Within rev-vdW-DF2, *SiH3Br → *SiH3 + *Br over Mo(111) (remark: this method missed its lab check; it probably has a faster way to split; no saddle was found on the path) is found to have an activation energy along the proposed path, from the adsorbed reactant of 0.00 eV and a highest energy on the proposed pathway, relative to the vapour-phase reactant of -2.07 eV.